Simulation summary

[transition-state theory on HSE06-D3(BJ)//r2SCAN+rVV10 with a ωB97M-V cluster correction] otherwise H-terminated Ge(001)-(2×1), reaction GeH3SiH3(g) → GeH2SiH3* + H* (dissociative adsorption) at the two atoms of one dimer (bare Ge and bare Ge), 2.56 nm² cell (remark: r2SCAN+rVV10 missed its lab check on barriers): log10 of the rate of crossing the barrier in s⁻¹ (from the gas at 1 Torr, per free site, 300 °C) = 0.1, log10 of the rate of crossing the barrier in s⁻¹ (from the gas at 1 Torr, per free site, 400 °C) = 0.3, log10 of the rate of crossing the barrier in s⁻¹ (from the gas at 1 Torr, per free site, 500 °C) = 0.5, log10 of the rate constant of crossing the barrier in s⁻¹ (from the adsorbed state, 300 °C) = 6.0, log10 of the rate constant of crossing the barrier in s⁻¹ (from the adsorbed state, 400 °C) = 6.9, log10 of the rate constant of crossing the barrier in s⁻¹ (from the adsorbed state, 500 °C) = 7.6
[transition-state theory on r2SCAN+rVV10] Si(100)-(2×1), with one Cl on each dimer atom, etch step Cl2(g) → Cl (held as an anion, near the surface but with no covalent bond to it) + Cl (on the site's own Si and its neighbour Si), with the surface's Si-Si parted (the first reaction of Cl2 near the Si-Ge back bond of (*Ge)(*Si)(*SiCl)SiCl; Ge in place of one of the site's Si neighbours), 1.18 nm² cell (remark: this method missed its lab check on barriers; another bond may react more easily): log10 of the rate of crossing the barrier in s⁻¹ (from the gas at 1 Torr, per free site, 25 °C) = -6.1, log10 of the rate of crossing the barrier in s⁻¹ (from the gas at 1 Torr, per free site, 250 °C) = -2.4, log10 of the rate of crossing the barrier in s⁻¹ (from the gas at 1 Torr, per free site, 600 °C) = -0.3, log10 of the rate constant of crossing the barrier in s⁻¹ (from the adsorbed state, 25 °C) = 0.9, log10 of the rate constant of crossing the barrier in s⁻¹ (from the adsorbed state, 250 °C) = 5.5
[transition-state theory on rev-vdW-DF2//r2SCAN+rVV10] α-cristobalite SiO2(101) terminated by 4.9 non-geminal single silanol groups per nm², reaction O-SiMe2(OMe)* + O3 → O-SiMe(OMe)(OOOMe)* (oxidant's insertion; following O-H* + SiMe2(OMe)2 → O-SiMe2(OMe)* + MeOH; the grafted Si is bonded to one O of the surface), 1.63 nm² cell (remark: not checked against measurements; a lower path may exist; one determinant describes ozone poorly): log10 of the rate of crossing the barrier in s⁻¹ (from the gas at 1 Torr, per free site, 100 °C) = -8.8, log10 of the rate of crossing the barrier in s⁻¹ (from the gas at 1 Torr, per free site, 200 °C) = -6.5, log10 of the rate of crossing the barrier in s⁻¹ (from the gas at 1 Torr, per free site, 300 °C) = -5.0, log10 of the rate of crossing the barrier in s⁻¹ (from the gas at 1 Torr, per free site, 400 °C) = -3.9, log10 of the rate constant of crossing the barrier in s⁻¹ (from the adsorbed state, 100 °C) = -1.6, log10 of the rate constant of crossing the barrier in s⁻¹ (from the adsorbed state, 200 °C) = 1.3
[transition-state theory on RPBE//r2SCAN+rVV10] NH2/NH-terminated β-Si3N4(0001) (6.0 and 6.0 nm⁻², respectively), etch step (*N)HfF3 + HCl(g) → *NH + HfClF3(g) (HCl breaking the last Hf-N back bond; once the site has reacted with 2 HF; Hf in place of the reacting Si atom; the site also has a dative bond to *NH2), 1.50 nm² cell (remark: r2SCAN+rVV10 missed its lab check on barriers; a higher saddle may lie on the way): log10 of the rate of crossing the barrier in s⁻¹ (from the gas at 1 Torr, per free site, 250 °C) = -9.4, log10 of the rate of crossing the barrier in s⁻¹ (from the gas at 1 Torr, per free site, 600 °C) = -4.8, log10 of the rate constant of crossing the barrier in s⁻¹ (from the adsorbed state, 25 °C) = -12.8, log10 of the rate constant of crossing the barrier in s⁻¹ (from the adsorbed state, 250 °C) = -1.9, log10 of the rate constant of crossing the barrier in s⁻¹ (from the adsorbed state, 600 °C) = 4.0
[transition-state theory on HSE06-D3(BJ)//r2SCAN+rVV10] Si0.5Ge0.5(100)-(2×1):F (one F per dimer atom), etch step F2(g) → F (on a further Si) + F (on the site's neighbour Ge and a further Ge), with the surface's Ge-Ge parted (the first reaction of F2 near the Si-Ge back bond of (*Ge)2(*GeF)SiF), at a site with one Si that starts bonded to F at 1.59, Ge at 2.38, Ge at 2.39 and Ge at 2.46 Å, 1.22 nm² cell (remark: r2SCAN+rVV10 missed its lab check on barriers; another bond may react more easily; one random arrangement of the alloy): log10 of the rate of crossing the barrier in s⁻¹ (from the gas at 1 Torr, per free site, 25 °C) = -0.1, log10 of the rate of crossing the barrier in s⁻¹ (from the gas at 1 Torr, per free site, 250 °C) = 1.2, log10 of the rate of crossing the barrier in s⁻¹ (from the gas at 1 Torr, per free site, 600 °C) = 2.0